gaseous SiCl⁻, triplet, anion of: chlorosilylidyne radical
functional: B2GP-PLYP-D3(BJ)//ωB97X-D3(BJ)
remark: the singlet is spin-contaminated, so the true gap is probably about twice this
ΔE$_{elec}$(singlet − triplet): 0.23 eV

an O vacancy with added S near the interface of amorphous Al2O3 on amorphous In3GaZn2O8, 0.4 Å into the amorphous In3GaZn2O8 from interface 1
functional: HISS
remark: one site in one model; one charge is only metastable; the glass itself may hold the carrier; includes a wider rearrangement of the stack; the same calculation in HSE06 missed its lab check
E(+2/+1) − E$_V$, with E$_V$ of amorphous In$_3$GaZn$_2$O$_8$: 3.59 eV

hydroxylated low-quartz SiO$_2$(0001) with 9.7 geminal Si-OH per nm², etch step (*O)SiF3 + CF2(g) → SiF3-CF2-*O (CF2 inserting into the Si-O back bond; once the site has reacted with 1 HF), 1.44 nm² cell
functional: r²SCAN+rVV10
ZPE(TS) − ZPE(adsorbed state): 0.05 eV
ZPE correction to E$_{TS}$ (referenced to separated reactants): 0.10 eV
ΔZPE of adsorption before reaction: 0.04 eV
ZPE correction to the reaction energy (separated reactants → product): 0.12 eV

Pt lattice-matched in-plane to an Rh(111) substrate
functional: r²SCAN+rVV10
pseudomorphic strain of the layer relative to its own face-centred cubic (111) plane (positive when stretched): -3.5 %

Al(C2H5)2Cl adsorbed on Al/Sc-terminated Al3Sc(111)
functional: optB88-vdW//rev-vdW-DF2
remark: the same calculation in rev-vdW-DF2 missed its lab check on binding energies
adsorption free energy in the harmonic approximation at 200 °C and 10 Pa: -0.42 eV
adsorption free energy in the harmonic approximation at 300 °C and 10 Pa: -0.15 eV
adsorption free energy in the harmonic approximation at 400 °C and 10 Pa: 0.13 eV

MgF2(110), ligand transfer F* + SiHCl(CH3)2 → Cl* + SiHF(CH3)2, which hands Cl to a top Mg atom (originally bonded to 5 F), 1.58 nm² cell
functional: r²SCAN+rVV10
ZPE(TS) − ZPE(adsorbed state): -0.02 eV
ZPE correction to E$_{TS}$ (referenced to separated reactants): -0.01 eV
ΔZPE of adsorption before reaction: 0 eV

F adsorbed on free-standing monolayer 1T-HfS$_2$
functional: r²SCAN+rVV10
remark: depends on the cell's size; not checked against measurements
ΔH$_f$(q = 0) vs F$_2$ gas: -1.63 eV

CCCC adsorbed on Ru(10-15)
functional: RPBE//rev-vdW-DF2
remark: the same calculation in rev-vdW-DF2 missed its lab check
formation energy referenced to gas-phase CH$_4$ and H$_2$: 6.44 eV

alpha-Al$_2$O$_3$, C–C complex (C$_\text{O}$–C$_\text{O}$), charge -2, C1 symmetry, local vibrational mode: the 2nd highest of 2 found about its light atoms, shared by the defect's C and C
functional: r2SCAN
remark: its lab check passed, but had no case like this
Δω$_{harm}$ (¹²C→¹³C at both defect C atoms): -24.7 cm⁻¹

gas-phase dissociation SiH2(nBu) → SiH2 + nBu
functional: CCSD(T)//ωB97X-D3(BJ)
remark: not checked against measurements
dissociation energy at 0 K: 2.59 eV

an adlayer of CH on Mo/N-terminated β-Mo2N(001), 1.08 nm² cell
functional: rev-vdW-DF2
remark: not checked against measurements; the surface itself rearranges
adlayer formation energy per adsorbate at 6.5/nm², with gaseous CH$_4$ and H$_2$ as reference states: 0.83 eV
adlayer formation energy per adsorbate at 7.4/nm², with gaseous CH$_4$ and H$_2$ as reference states: 1.02 eV
adlayer formation energy per adsorbate at 11.1/nm², with gaseous CH$_4$ and H$_2$ as reference states: 1.48 eV
adlayer formation energy per adsorbate at 13.0/nm², with gaseous CH$_4$ and H$_2$ as reference states: 1.65 eV

calcium-doped Hf$_{0.5}$Zr$_{0.5}$O$_2$ in the polar Pca2_1 phase, Ca on 3.12% of cation sites with compensating V_O on 1.56% of O sites, clamped to the polar phase's (001) plane at +2% biaxial strain, in its own lowest orientation, one quasi-random Zr16Hf15CaO63 cell
functional: r²SCAN+rVV10
remark: not checked against measurements
energy relative to the polar orthorhombic Pca2_1 film: -15.2 meV per formula unit

amorphous Si3N4 with 4.3 NH2 and 4.3 NH per nm², reaction Mo(CO)6 → MoC6O6(NH2)* (in which the surface's Si-N bond parts, with what it took from the surface in brackets) at a full inhibitor layer of butanoic acid (bound by nPrCOOH + NH2* → C4H7O2* + NH3; 4.3 per nm²), 1.16 nm² cell
functional: rev-vdW-DF2//r²SCAN+rVV10
remark: not checked against measurements; an unconfirmed saddle; its edge-sharing tetrahedra may be unusually reactive; one patch of a glass that a learned potential made; the slab has a lower form
saddle-point energy relative to the isolated reactants: 2.01 eV
activation energy from the adsorbed state: 2.40 eV
ΔE‡ shift of the TS level by the inhibitor (inhibited − uninhibited, best site on each): 0.97 eV

amorphous HfO2 with 6.7 OH per nm², HfI4 adsorbed on a full inhibitor layer of butylphosphonic acid (bound by BuPO3H2 + OH* → PC4H10O3* + H2O; 3.3 per nm²), less one molecule per cell,, 1.19 nm² cell
functional: r²SCAN+rVV10
remark: one patch of a glass that a learned potential made
smallest separation between an Hf atom of the molecule and an O atom of an inhibitor: 1.96 Å
vertical distance of the precursor's Hf above the undisturbed layer's highest heavy atom: -1.5 Å
net Bader charge of the adsorbed molecule: 0.01 e

amorphous 4:1:1 indium-gallium-zinc oxide, O atom (bonded to 2 In and 1 Ga; 3.19 Å from the defect) at an O vacancy holding two H (charge +2; as one H on metal and a hydroxyl; the missing O was bonded to 3 In and 1 Ga; nearest metals In at 2.2 Å, In at 2.2 Å, In at 2.3 Å, Ga at 2.4 Å and In at 3.1 Å)
functional: r2SCAN
remark: not checked against measurements; a learned potential made the glass; without the cell's charged background, about 0.2 eV higher per unit of positive charge; with the core hole its sign may differ
initial-state O 1s core-level shift (CLS) from the mean O binding energy in the defect-free film: 0.00 eV
change in the atom's initial-state O 1s binding energy on introducing the defect: 0.18 eV

low-density amorphous InGaZnO$_4$ (5.24 g/cm³), O atom (bonded to 1 In, 1 Ga and 1 Zn; 3.58 Å from the defect) at an O vacancy (charge 0; the missing O was bonded to 1 Ga and 2 Zn; nearest metals Ga at 1.4 Å, Zn at 1.6 Å, Zn at 2.4 Å, Zn at 3.2 Å and In at 3.5 Å)
functional: LAK on r²SCAN geometries
remark: such values missed their lab check; a learned potential made the glass
¹⁷O quadrupole coupling constant (C_Q): 4.81 MHz